[WC] ordered LiTa0.5Nb0.5N2 (C2/m), (010) surface plane, 6.1 Å film: CBM depth below vacuum = 2.7 eV
[optB88-vdW] Al5GaN6, (10-10) slab, about 9 Å thick ({11-20} on the underlying hexagonal axes): CBM depth below vacuum = 3.2 eV
[revPBE] zinc-blende GaP, (110) surface plane, 5.8 Å film: CBM depth below vacuum = 4.7 eV; vs measured: electron affinity = 3.45 eV (single crystal, (110) face, cleaved surface, approximate preliminary value, photoemission)
[DFT (PBE)] 1T-HfSe2 (P-3m1), sheet, 1 layer: CBM depth below vacuum = 5.0 eV
[HSEsol] InGa2Al3Te6, neutral Ga vacancy in a sheet, 36-atom cell (remark: doubtful): CBM depth below vacuum = 5.3 eV
[PBE+D3(BJ)] Ga2InP3 (P3m1), (11-20) surface plane, 5.9 Å film: CBM depth below vacuum = 4.7 eV
[DFT (PBE)] AlGa2Sb3 (P3m1), (11-20) surface plane, 4.4 Å film: CBM depth below vacuum = 3.8 eV
[DFT-LDA] AgI (Fm-3m), (110) surface, 12.7 Å film: CBM depth below vacuum = 4.4 eV